With HSE06 on r2SCAN geometries, we obtain for cubic SiC (F-43m) (under a constant hydrostatic pressure of 4 GPa, in tension along [100], other stresses relaxed, stress and strain counted from the hydrostatic state) (remark: on a coarse k-mesh that may miss the band edges) an energy gap E$_{g}$ at the strain of maximum r2SCAN stress of 0.06 eV.
With DD-PBE0 on HSE06 geometries, we obtain for a Mn-on-Al substitution (Mn$_{\mathrm{Al}}$) in α-Al$_{2}$O$_{3}$ (charge +1, spin 3/2, about C3 symmetry, nucleus: Al with 6 O at 1.83 to 2.02 Å, 2.66 Å from the atom with the most spin) a ²⁷Al quadrupolar coupling constant of 4.71 MHz and a Voronoi spin population of the atom of 0.002 electrons.
With rev-vdW-DF2, we obtain for the Co(CO)$_{3}$(NO)/CoAl(110) adsorption system (Al/Co-terminated, 4.4 CH$_{3}$/nm² preadsorbed) (0.91 nm² cell) (remark: a rough estimate, and no saddle) an adlayer penetration energy, referenced to the gas-phase molecule of 0.40 eV.
Calculations on an isolated W adatom on Cu(111) whose top layer contains Sb at a fraction of 1/4 with r2SCAN+rVV10 in VASP (remark: not checked against measurements; the adatom is metastable, as it's lower once it enters or rearranges the surface; functionals disagree on its spin; the added element's arrangement is assumed) yield an E$_{d}$ (hopping, easiest direction) of 0.429 eV.
Calculations on an O atom (neighbours Zn at 1.95 Å (which has 4 O), Zn at 1.99 Å (5 O), Zn at 2.06 Å (5 O), In at 2.16 Å (6 O)) in amorphous In-Ga-Zn oxide (In:Ga:Zn = 1:1:2) (defect-free, quenched sample 6, 1 eV broadening, energy scale calibrated to ZnO's measured peak) with LAK with a full core hole on r2SCAN geometries (remark: not checked against measurements; a learned potential made the glass) yield a peak absorption cross section at the oxygen K edge (1st peak out of 4) of 1.12 Mb, a maximum cross-section σ$_{max}$ of O K-edge absorption peak 2 of 4 of 0.58 Mb, a peak absorption cross section σ$_{peak}$ at the oxygen K edge (3rd peak out of 4) of 0.68 Mb and an O K-edge XAS peak cross-section (peak 4 of 4) of 0.73 Mb.
Calculations on the gas-phase dissociation NbF5(py) → NbF4(py) + F (py: pyridine) with r2SCAN-D4//ωB97X-D3(BJ) (remark: not checked against measurements) yield a BDE(0 K) of 5.57 eV.
With r²SCAN, we obtain for a Bi-on-Se substitution (Bi$_{\mathrm{Se}}$) in cubic Zn$_{4}$SeS$_{3}$ (P-43m) (an ordered alloy) (remark: the spin is unsure; this charge state isn't settled) a local magnetic moment on the Bi atom in charge state +1, within its PAW sphere of 0.86 Bohr magnetons and a local magnetic moment on the Bi atom in charge state 0, within its PAW sphere of 0.43 Bohr magnetons.
With rev-vdW-DF2, we obtain for an ordered monolayer of the carboxylic acid C11H5F17O2 (R-COOH → RCOO* + ½ H2, R = 1H,1H,2H,2H-perfluorodecyl) on bare Rh(111) (3.22 molecules per nm², 2 per cell) (remark: this kind of calculation missed its lab check) a monolayer thickness (top atom of the uncoated surface to top atom of the molecules, excluding H) of 14.4 Å.
Calculations on a single Sb adatom on Ta(110) with r2SCAN+rVV10 (remark: not checked against measurements) yield an adsorption energy relative to the free atom (negative = bound) of -4.797 eV.
With r2SCAN+rVV10//rev-vdW-DF2, we obtain for the reaction Ni(tmeda)Cl2(g) + 4/7 N2O(g) → Ni(s) + 6/7 tmeda(g) + 2/7 HCN(g) + 4/7 CO(g) + 4/7 N2(g) + 2 HCl(g) (tmeda: tetramethylethylenediamine) (remark: this method missed its lab check, putting depositions too far uphill) an E$_{elec}$(products) − E$_{elec}$(reactants) of 1.61 eV, a ΔG$_{rxn}$ (200 °C, each gas at 1 bar) of -0.84 eV, a ΔG$_{rxn}$ (300 °C, each gas at 1 bar) of -1.28 eV and a ΔG$_{rxn}$ (400 °C, each gas at 1 bar) of -1.71 eV.
Calculations on the reaction 6 [AlH(CH3)2]2(g) + 1/2 [ScCl3]2(g) → Al3Sc(s) + 6 Al(CH3)3(g) + 3 Al(CH3)2Cl(g) + 6 H2(g) with rev-vdW-DF2 (remark: this method missed its lab check, putting depositions too far uphill) yield an E$_{elec}$(products) − E$_{elec}$(reactants) of 3.68 eV, a ΔG$_{rxn}$ (200 °C, each gas at 1 bar) of -2.46 eV, a ΔG$_{rxn}$ (300 °C, each gas at 1 bar) of -3.64 eV and a ΔG$_{rxn}$ (400 °C, each gas at 1 bar) of -4.81 eV.
With PBEsol ΔSCF on r2SCAN+rVV10 geometries, we obtain for a surface Co atom (bonded to 9 Co, and to B of the adsorbate; level with the adsorbate-free surface's top heavy atom) beside the adsorbed product of the step B2H6 → H* + B2H5* (B2H6 dissociates at its B-H bond) on bare Co(0001) (coverage 1.19 per nm²) (remark: its lab check passed, but had no case like this; its calibration, in a metal, may not carry over; the product may have lower forms; about the mean of a spin-split line) a BE(Co 2p3/2) relative to the Fermi edge with single-line experimental calibration of 778.23 eV.
Calculations on an N atom (bonded to C and W, and to Si of the surface) of intact adsorbed W(NtBu)2(NMe2)2 on bare β-Si$_{3}$N$_{4}$ (0001) surface (coverage 0.67 per nm²) with r2SCAN ΔSCF on r2SCAN+rVV10 geometries (remark: its lab check passed, but had no case like this; the surface is metastable, as it has a lower form; partly dissociated, with a bond stretched by over 18%) yield an initial-state contribution to the substrate-referenced nitrogen 1s binding-energy shift of 0.81 eV.
Calculations on an O atom (neighbours Zn at 1.90 Å (which has 4 O), Zn at 1.97 Å (4 O), Zn at 2.01 Å (4 O), In at 2.07 Å (5 O); 2.3 Å from the defect) at an O vacancy (charge +2; the missing O was bonded to 2 In and 2 Zn; nearest metals In at 2.2 Å, Zn at 2.3 Å, Zn at 2.5 Å, In at 2.7 Å and Zn at 2.9 Å) in amorphous In-Zn mixed oxide with a molar In-to-Zn ratio of 1:1 with LAK with a full core hole on r2SCAN geometries (remark: such values missed their lab check; a learned potential made the glass; includes a lasting rearrangement of the glass) yield a shift in the O K-edge absorption threshold with respect to the same atom without the defect of 0.37 eV and a ΔE$_{centroid}$ (O K-edge XAS, relative to the same atom without the defect) of -0.07 eV.
Calculations on the band of the antisymmetric C-H stretch of CH3 bonded to O (2 modes per cell) at the reacting site after the step O-H* + SiMe3(OMe) → O-SiMe2(OMe)* + CH4 on (101) surface of α-cristobalite SiO$_{2}$ with 4.9 Q³ silanols/nm² (1.6 nm² cell) with rev-vdW-DF2 (remark: such values missed their lab check in r2SCAN+rVV10; the product may have lower forms) yield an intensity-weighted ⟨ν̃_harm⟩ of 3009 cm-1.
With transition-state theory with Eckart tunneling on ωB97M-V//ωB97X-D3(BJ), we obtain for the gas-phase protolysis Ti(N(CH3)2)3Cp + N2H4 → Ti(N(CH3)2)3(NH2NH) + CpH (remark: this method missed its lab check on rates; part of the path wasn't followed, so the barrier may be higher) a log10 rate constant (cm3 molecule-1 s-1, 100 °C, high-P limit) of -26.5, a log10 rate constant (cm3 molecule-1 s-1, 200 °C, high-P limit) of -24.1, a log10 rate constant (cm3 molecule-1 s-1, 300 °C, high-P limit) of -22.5 and a log10 rate constant (cm3 molecule-1 s-1, 400 °C, high-P limit) of -21.3.
With harmonic transition-state theory on RPBE//rev-vdW-DF2, we obtain for the dissociation of SiBrCl$_{3}$* into SiBrCl$_{2}$* and Cl* on the Si-terminated HfSi(210) surface (lattice parameters b < c < a) (remark: the reactant is unbound in this method, so this means little) a lg(k$_{fwd}$/s⁻¹) at 200 °C of 6.7, a lg(k$_{fwd}$/s⁻¹) at 300 °C of 7.7 and a lg(k$_{fwd}$/s⁻¹) at 400 °C of 8.4.
With LAK ΔSCF on r2SCAN geometries, we obtain for an In atom (with a share of the trapped electrons; neighbours O at 2.03, 2.18 and 2.26 Å; nearest metal In at 2.77 Å; 2.91 Å from the defect) at interstitial H (charge -1; as a hydroxyl; nearest metals In at 2.7 Å, In at 2.8 Å, In at 2.9 Å, In at 3.2 Å and In at 3.7 Å) in amorphous In2O3 (remark: not checked against measurements; a learned potential made the glass; metals trap two of the electrons, and in HSE06 such forms are almost never as stable as charge +1; without the cell's charged background, about 0.2 eV higher per unit of positive charge) an In 3d binding energy relative to the average for indium in the defect-free film of 0.16 eV.
With r2SCAN+rVV10//rev-vdW-DF2, we obtain for the elementary step SiH$_{2}$I$_{2}$(ads) → SiHI$_{2}$(ads) + H(ads) on PF$_{3}$-precovered (2.9 nm⁻²) δ-Ni$_{2}$Si(100) with Ni termination, indexed in the b < a < c setting (1.05 nm² cell) (remark: the same calculation in rev-vdW-DF2 missed its lab check on clean surfaces' barriers; the layer rearranges into a higher form than its reference, and a lower one may exist; a pose with a barely broken bond is lower; an adsorbate has partly split; an adsorbed state may be short-lived; it may split as it lands) a barrier height from the adsorbed reactant to the transition state of 0.03 eV.
With rev-vdW-DF2, we obtain for Al(CH$_{3}$)$_{3}$Br* → Al(CH$_{3}$)$_{2}$Br* + CH$_{3}$* on D0₂₃ ZrAl$_{3}$(110) (Al-terminated) (remark: this method puts whole depositions too far uphill) an energy change of the surface reaction, each species adsorbed on its own of -0.67 eV.
Calculations on an ordered monolayer of the carboxylic acid C8H8O2 (R-COOH → RCOO* + H*, R = benzyl, H* on a surface anion) on bare GaN(10-10) (2.43 molecules per nm², 2 per cell) with rev-vdW-DF2 (remark: this kind of calculation missed its lab check; such changes were mostly too negative) yield a vacuum level shift ΔE$_{vac}$ on coating, excluding band bending of -1.26 eV.
Calculations on LiF (Fm-3m) (in shear on (110) along [1-10], other stresses relaxed) with r²SCAN yield a G (small strain) of 47 GPa.
Calculations on interstitial O near the interface of amorphous Al2O3 on amorphous InGaZn4O7 (0.1 Å into the amorphous Al2O3 from interface 1, bonded to 2 O at charge +2, bonded to 2 Al + 3 Zn at charge -2) with TASK (remark: one site in one model; one charge is only metastable; the glass itself may hold the carrier; its depth differs with its charge; the same calculation in HSE06 missed its lab check) yield a defect level (+2/+1) above E$_{V}$ of a-InGaZn$_{4}$O$_{7}$ of -0.53 eV.
With RPBE on r2SCAN geometries, we obtain for an extra Be atom in amorphous Ru80P20 (relaxed from the largest voids, mean over sites) (remark: the same calculation in r2SCAN missed its lab check; a learned potential made the glass; single hops understate the barrier to diffusion) a min E$_{m}$ (single hop) of 1.06 eV.
Calculations on HfO$_{2}$:Y (Pca2₁, 12.5% cation-site substitution, 3.12% of O sites vacant for charge balance) ((111) film at 0% biaxial strain, one quasi-random Hf28Y4O62 cell, uniform polarization reversal through the tetragonal structure) with r2SCAN+rVV10 (remark: not checked against measurements; the tetragonal structure is distorted) yield a polarisation switching barrier of 40.6 meV per formula unit, a total energy change on polarization reversal with the dopant configuration frozen of 35.8 meV per formula unit, a switched charge density along c divided by two (P$_{s}$) of 37.4 μC cm⁻² and a spontaneous polarisation normal to the film surface, P$_{s}$,⊥ of 21.7 μC cm⁻².
With LC-ωPBE-D3(BJ)/SMD//B3LYP-D4 with no outer waters and a literature proton hydration energy, we obtain for the loss of H⁺ from the neutral complex [Pt(C$_{3}$H$_{2}$O$_{4}$)(H$_{2}$O)$_{2}$] to give [Pt(C$_{3}$H$_{2}$O$_{4}$)(OH)(H$_{2}$O)]⁻ in water (ligand, in any protonation state: malonate) (remark: the same calculation in ωB97M-V/SMD missed its lab check; the method's mean absolute error on like measurements is 4.1 log units; a structure keeps a stray imaginary mode) a −log K$_{a}$ at 25 °C of 5.9.
With r²SCAN, we obtain for an O atom (bonded to 1 In, 1 Ga and 1 Zn; to 2 In, 1 Ga and 1 Zn without the defect; 2.88 Å from the defect) at an O vacancy (charge 0; the missing O was bonded to 2 In, 1 Ga and 1 Zn; nearest metals In at 1.7 Å, Ga at 1.8 Å, In at 2.7 Å, Zn at 2.7 Å and Ga at 3.6 Å) in amorphous phase of In-Ga-Zn-O with 3:1:2 cation stoichiometry (remark: not checked against measurements; a learned potential made the glass; with the core hole its sign may differ) an initial-state oxygen 1s core-electron binding energy minus its mean value in the film without defects of 0.22 eV and an initial-state O 1s core-level shift (CLS) from the same atom's binding energy in the pristine structure of -0.14 eV.
With transition-state theory with Eckart tunneling on ωB97M-V//ωB97X-D3(BJ), we obtain for the protonolysis reaction Hf(OH)$_{3}$F(g) + H$_{2}$O(g) → Hf(OH)$_{4}$(g) + HF(g) (remark: this method missed its lab check on rates) a log10 rate constant (cm3 molecule-1 s-1, 100 °C, high-P limit) of -16.7, a log10 rate constant (cm3 molecule-1 s-1, 200 °C, high-P limit) of -15.3, a log10 rate constant (cm3 molecule-1 s-1, 300 °C, high-P limit) of -14.6 and a log10 rate constant (cm3 molecule-1 s-1, 400 °C, high-P limit) of -14.3.
With ωB97X-D3(BJ), we obtain for the gas-phase adduct of ScBr$_{3}$ with CH$_{3}$CH$_{2}$OH preceding protonolysis to Sc(CH$_{3}$CH$_{2}$O)Br$_{2}$ and HBr (singlet) a distance between the Sc and Br atoms whose bond is broken in the reaction of 2.45 Å, a scandium-bromine bond order from Mayer analysis for the bond that the reaction breaks of 1.02, a distance between the H and O atoms whose bond is broken in the reaction of 0.97 Å, a hydrogen-oxygen bond order from Mayer analysis for the bond that the reaction breaks of 0.93, a scandium–oxygen distance for the bond that the reaction forms of 2.13 Å and a Mayer bond order of the Sc–O bond formed in the reaction of 0.37.
Calculations on interstitial Mn in HfSiO4 (I41/amd) (in the growth that favours it most, with chemical potentials relative to the elements of -0.03 eV for Mn) with r2SCAN with HSE06 band edges (remark: a lower state may be missing; not checked against measurements) yield a formation energy at the VBM for charge state +2 of -4.14 eV, a formation energy at the VBM for charge state +1 of 0.01 eV, a formation energy at the VBM for charge state 0 of 5.58 eV, a formation energy at the VBM for charge state -1 of 11.33 eV, a formation energy at the VBM for charge state -2 of 17.28 eV and a formation energy at the VBM for charge state -3 of 23.43 eV.
With r²SCAN, we obtain for tetragonal NbAl$_{3}$ (I4/mmm) (D022 structure, under a constant hydrostatic pressure of 8 GPa, in tension along [100], other stresses relaxed, stress and strain counted from the hydrostatic state) a volume strain ε$_{V}$ in tension at ε = 1% of 0.5 %, a volume strain ε$_{V}$ in tension at ε = 2.5% of 1.3 %, a volume strain ε$_{V}$ in tension at ε = 5% of 2.6 %, a volume strain ε$_{V}$ in tension at ε = 7.5% of 4.1 %, a volume strain ε$_{V}$ in tension at ε = 10% of 5.5 % and a volume strain ε$_{V}$ in tension at ε = 12.5% of 6.9 %.
Calculations on O_ad on ZrSi$_{2}$(021) (Si termination) (axes c < a < b, the most weakly bound atom of an adsorbed layer of 4.9 O atoms/nm² (3 per cell), with the others left on the surface, most stable site) with rev-vdW-DF2 yield a wavenumber ν̃ of the lowest of three localised oxygen vibrations in a static lattice of 204 cm-1, a ν$_{mid}$(O) (middle of 3 modes, fixed host) of 427 cm-1 and an O vib. freq. (fixed host, max. of 3 modes) of 683 cm-1.